First-principles data

Ni₂In₃(0001) (P-3m1), film 5.3 angstroms in thickness by WC (remark: doubtful: it includes the strain energy of another functional's geometry) => surface formation energy 1.13 J m-2
ordered Sc₀.₅Al₀.₅N(10-10) (R-3m), film 4.3 angstroms in thickness by DFT-PBE (remark: doubtful: it includes the strain energy of another functional's geometry) => surface formation energy 2.85 J m-2
In3PAsSb (Imm2), (010) surface, 6.5 Å film by DFT-PBEsol => surface formation energy 0.57 J m-2
delta-WN(11-20) (P-6m2), film 8.5 angstroms in thickness by DFT (LDA) (remark: doubtful: it includes the strain energy of another functional's geometry) => surface formation energy 2.41 J m-2
YAuSn(10-10) (P6₃mc), film 8.2 angstroms in thickness by MACE-MPA-0 (machine-learned potential) => surface formation energy 1.07 J m-2
Ag₂In(11-20) (R-3m), film 4.7 angstroms in thickness by MACE-MPA-0 (machine-learned potential) => surface formation energy 0.57 J m-2
wolframite-type ScTaO₄(001), film 7.7 angstroms in thickness by DFT-PBEsol (remark: doubtful: it includes the strain energy of another functional's geometry) => surface formation energy 1.60 J m-2
ordered Hf₀.₅Ti₀.₅O₂(110) (I4₁md), film 9.4 angstroms in thickness by DFT-PBEsol => surface formation energy 1.03 J m-2
sinoite (Si₂N₂O), (010) surface plane, film 8.3 angstroms in thickness by DFT-PBEsol (remark: doubtful: it includes the strain energy of another functional's geometry) => surface formation energy 2.16 J m-2
CrMnAs2 (Pmc21), (010) surface, 12.2 Å film by SevenNet-l3i5 (machine-learned potential) => surface formation energy 1.63 J m-2
β-Sn(001), film 8.7 angstroms in thickness by DFT (LDA) (remark: doubtful: it includes the strain energy of another functional's geometry) => surface formation energy 0.70 J m-2 [experiment: Sn (I41/amd): mean surface energy = 0.685 J/m² (in Sn vapour, wire stretching)]
CoFe(11-20) (R-3m), film 6.3 angstroms in thickness by DFT-PBE => surface formation energy 2.38 J m-2
chalcopyrite CuGaSe₂(110), film 6.0 angstroms in thickness by DFT-PBE => surface formation energy 0.30 J m-2
Hf₃C₂N(100) (C2/m), film 6.8 angstroms in thickness by PET-MAD-S 1.6 (machine-learned potential) => surface formation energy 1.74 J m-2
SnPtTe₄(100) (C2/m), film 21.9 angstroms in thickness by DFT-PBEsol => surface formation energy 0.13 J m-2
InGaAlAs₃(11-20) (P3m1), film 8.2 angstroms in thickness by DFT (LDA) (remark: doubtful: it includes the strain energy of another functional's geometry) => surface formation energy 0.72 J m-2